DFT results

According to harmonic transition-state theory on r2SCAN+rVV10//rev-vdW-DF2, the reaction Si2H6* → 2 SiH3* on Si-terminated tetragonal WSi2(112) precovered with 9.6 CO per nm² (slab area 1.24 × 10⁻¹⁴ cm² per cell) (remark: the same calculation in rev-vdW-DF2 missed its lab check on clean surfaces' barriers; the surface itself rearranges; the layer rearranges into a lower form than its reference; an adsorbed state may be short-lived; the layer has a lower arrangement that the search missed; the saddle has no imaginary mode on a rigid slab; counts from the reactant's rearranged layer; the top may be too high, as its layer is in a higher form than the reactant's; the search may have missed a lower arrangement of the layer; may include a further rebuilding of the surface; the layer is metastable; DFT didn't follow the whole path) has a 200 °C forward rate constant, log10(k/s⁻¹) of -9.1, a 300 °C forward rate constant, log10(k/s⁻¹) of -5.7 and a 400 °C forward rate constant, log10(k/s⁻¹) of -3.2.

According to harmonic transition-state theory on RPBE//rev-vdW-DF2, the reaction BF2* → BF* + F* on Ir(100) has a 200 °C forward rate constant, log10(k/s⁻¹) of 2.2, a 300 °C forward rate constant, log10(k/s⁻¹) of 3.9, a 400 °C forward rate constant, log10(k/s⁻¹) of 5.1 and a log10 of the reverse rate coefficient in s⁻¹ per surface site at 300 °C, for unit coverages of the reacting species of 7.2.

According to harmonic transition-state theory on RPBE//rev-vdW-DF2, the elementary step CHCCHCCO* + * → CHCCHC* + CO* on Rh(100) has a 200 °C forward rate constant, log10(k/s⁻¹) of 7.7, a 300 °C forward rate constant, log10(k/s⁻¹) of 8.6, a 400 °C forward rate constant, log10(k/s⁻¹) of 9.3, a log10 of the reverse rate coefficient in s⁻¹ per surface site at 300 °C, for unit coverages of the reacting species of 0.5 and a log10 of the reaction probability per incident gas molecule at 300 °C of 0.0.

At the harmonic transition-state theory on optB88-vdW//rev-vdW-DF2 level, the loss of one H atom from adsorbed SiH(CH3)3 to the Mo(110) surface, leaving Si(CH3)3* and H*, at a bromine precoverage of 5.3 atoms per nm² (slab area 1.12 × 10⁻¹⁴ cm² per cell) (remark: the same calculation in rev-vdW-DF2 missed its lab check on clean surfaces' barriers; the layer rearranges into a higher form than its reference, and a lower one may exist; may be too fast, as any rise to the separated fragments isn't counted) shows a 200 °C forward rate constant, log10(k/s⁻¹) of 9.2, a 300 °C forward rate constant, log10(k/s⁻¹) of 9.6 and a 400 °C forward rate constant, log10(k/s⁻¹) of 9.9.

According to harmonic transition-state theory on optB88-vdW//rev-vdW-DF2, the reaction ZrCl3* → ZrCl2* + Cl* on Al-terminated D023-ZrAl3(110) (remark: the same calculation in rev-vdW-DF2 missed its lab check on barriers) has a 200 °C forward rate constant, log10(k/s⁻¹) of 8.4, a 300 °C forward rate constant, log10(k/s⁻¹) of 9.1, a 400 °C forward rate constant, log10(k/s⁻¹) of 9.7 and a log10 of the reverse rate coefficient in s⁻¹ per surface site at 300 °C, for unit coverages of the reacting species of 7.4.

According to harmonic transition-state theory on rev-vdW-DF2, CH3NC(ads) → CH2NC(ads) + H(ads) on Ni-terminated δ-Ni2Si(100) (axes b < a < c), Si-precovered at 15.3 nm⁻² (slab area 1.05 × 10⁻¹⁴ cm² per cell) (remark: this method missed its lab check on clean surfaces' barriers; the barrier may be too high, as the path starts above the reactants' lowest state; the surface itself rearranges) has a 200 °C forward rate constant, log10(k/s⁻¹) of 2.4, a 300 °C forward rate constant, log10(k/s⁻¹) of 4.3, a 400 °C forward rate constant, log10(k/s⁻¹) of 5.6 and a log10 of the reverse rate coefficient in s⁻¹ per surface site at 300 °C, for unit coverages of the reacting species of 4.5.

At the harmonic transition-state theory on r2SCAN+rVV10//rev-vdW-DF2 level, the SiH2Cl2* → SiH2Cl* + Cl* step on Mo3Si(110) with Si termination and 8.9 Cl per nm² preadsorbed (slab area 1.35 × 10⁻¹⁴ cm² per cell) (remark: the same calculation in rev-vdW-DF2 missed its lab check on clean surfaces' barriers; it may split as it lands; the layer rearranges into a higher form than its reference, and a lower one may exist; DFT didn't follow the whole path) shows a 200 °C forward rate constant, log10(k/s⁻¹) of -23.0, a 300 °C forward rate constant, log10(k/s⁻¹) of -17.1 and a 400 °C forward rate constant, log10(k/s⁻¹) of -12.9.

According to harmonic transition-state theory on rev-vdW-DF2, the reaction TiO(CH3CH(CH3)O)3* → TiO(CH3CH(CH3)O)2* + CH3CH(CH3)O* on N/Ti-terminated TiN(100) (remark: this method missed its lab check on barriers) has a 200 °C forward rate constant, log10(k/s⁻¹) of -2.2, a 300 °C forward rate constant, log10(k/s⁻¹) of 0.4, a 400 °C forward rate constant, log10(k/s⁻¹) of 2.3 and a log10 of the reverse rate coefficient in s⁻¹ per surface site at 300 °C, for unit coverages of the reacting species of 7.1.

At the harmonic transition-state theory on RPBE//rev-vdW-DF2 level, Al(CH3CH(CH2)CH3)Cp* → Al(CH3CH(CH2)CH3)* + Cp* on Al/Ir-terminated IrAl(110) (* = adsorbed) (remark: an adsorbate's ring lies on the surface, and has nearly left its metal; the saddle is mainly another motion than the bond's breaking) shows a 200 °C forward rate constant, log10(k/s⁻¹) of 5.7, a 300 °C forward rate constant, log10(k/s⁻¹) of 7.1 and a 400 °C forward rate constant, log10(k/s⁻¹) of 8.1.

According to harmonic transition-state theory on RPBE//rev-vdW-DF2, the surface reaction TiI4* → TiI3* + I* on the silicon-terminated (111) face of C54-phase TiSi2 at an initial CH3 coverage of 8.8 per nm² (slab area 1.36 × 10⁻¹⁴ cm² per cell) (remark: the surface itself rearranges; the layer rearranges into a higher form than its reference, and a lower one may exist; may include a further rebuilding of the surface; may be too fast, as any rise to the separated fragments isn't counted; the reactant is unbound in this method, so this means little) has a 200 °C forward rate constant, log10(k/s⁻¹) of -11.5, a 300 °C forward rate constant, log10(k/s⁻¹) of -7.4 and a 400 °C forward rate constant, log10(k/s⁻¹) of -4.5.

At the harmonic transition-state theory on r2SCAN+rVV10//rev-vdW-DF2 level, the reaction Co(acac)3* → Co(CH3C(O)CHC(CH2)O)(acac)2* + H* on Si-terminated CoSi2(111) precovered with 5.4 Cl per nm² (1.49 nm² cell, acac: acetylacetonate) (remark: the same calculation in rev-vdW-DF2 missed its lab check on clean surfaces' barriers; may be too fast, as any rise to the separated fragments isn't counted) shows a 200 °C forward rate constant, log10(k/s⁻¹) of 4.6, a 300 °C forward rate constant, log10(k/s⁻¹) of 6.1 and a 400 °C forward rate constant, log10(k/s⁻¹) of 7.1.

At the harmonic transition-state theory on rev-vdW-DF2 level, decomposition of adsorbed SiIN(CH3)2 to adsorbed N(CH3)2 and adsorbed SiI on Si/Ti-terminated Ti5Si3(0001) (remark: this method missed its lab check on barriers; the program warned about an electronic state) shows a 200 °C forward rate constant, log10(k/s⁻¹) of 2.1, a 300 °C forward rate constant, log10(k/s⁻¹) of 4.2, a 400 °C forward rate constant, log10(k/s⁻¹) of 5.6 and a log10 of the reverse rate coefficient in s⁻¹ per surface site at 300 °C, for unit coverages of the reacting species of 4.5.

According to harmonic transition-state theory on optB88-vdW//rev-vdW-DF2, the reaction Ni(CH2CHCH2)(Cp)* → Ni(CH2CCH2)(Cp)* + H* on Si-terminated NiSi2(111) precovered with 15.6 Ni per nm² (slab area 1.15 × 10⁻¹⁴ cm² per cell) (remark: the same calculation in rev-vdW-DF2 missed its lab check on clean surfaces' barriers; may be too fast, as any rise to the separated fragments isn't counted) has a 200 °C forward rate constant, log10(k/s⁻¹) of 1.6, a 300 °C forward rate constant, log10(k/s⁻¹) of 3.6, a 400 °C forward rate constant, log10(k/s⁻¹) of 5.0 and a log10 of the reaction probability per incident gas molecule at 300 °C of 0.0.

At the harmonic transition-state theory on RPBE//rev-vdW-DF2 level, the reaction SiH3N(CH3)2* → N(CH3)2* + SiH3* on Si-terminated IrSi(011) (axes b < a < c) precovered with 7.6 Cl per nm² (slab area 1.57 × 10⁻¹⁴ cm² per cell) (remark: it may split as it lands; the layer rearranges into a higher form than its reference, and a lower one may exist; may be too fast, as any rise to the separated fragments isn't counted; the reactant is unbound in this method, so this means little) shows a 200 °C forward rate constant, log10(k/s⁻¹) of -28.1, a 300 °C forward rate constant, log10(k/s⁻¹) of -21.5 and a 400 °C forward rate constant, log10(k/s⁻¹) of -16.8.

At the harmonic transition-state theory on rev-vdW-DF2 level, the surface reaction Al(N(CH3)2)(ad) + H(ad) → Al(ad) + HN(CH3)2(ad) on Al-terminated Ni2Al3 (10-11) (remark: this method missed its lab check on barriers; the saddle is only one stage's, and another may be higher; DFT didn't follow the whole path) shows a log₁₀(k_1/s⁻¹), forward step, per site with θ = 1 for each adsorbed reactant, T = 200 °C of -2.7, a log₁₀(k_1/s⁻¹), forward step, per site with θ = 1 for each adsorbed reactant, T = 300 °C of 0.2, a log₁₀(k_1/s⁻¹), forward step, per site with θ = 1 for each adsorbed reactant, T = 400 °C of 2.3 and a log10 of the reverse rate coefficient in s⁻¹ per surface site at 300 °C, for unit coverages of the reacting species of 2.4.

At the harmonic transition-state theory on optB88-vdW//rev-vdW-DF2 level, the reaction Si(CH3)2(N(C(CH3)(NCH(CH3)2))(CH(CH3)2))* → iPr-amd* + Si(CH3)2* on Co(0001) (iPr-amd: N,N'-diisopropylacetamidinate) (remark: the same calculation in rev-vdW-DF2 missed its lab check on barriers) shows a 200 °C forward rate constant, log10(k/s⁻¹) of 6.0, a 300 °C forward rate constant, log10(k/s⁻¹) of 7.2, a 400 °C forward rate constant, log10(k/s⁻¹) of 8.1 and a log10 of the reverse rate coefficient in s⁻¹ per surface site at 300 °C, for unit coverages of the reacting species of 3.4.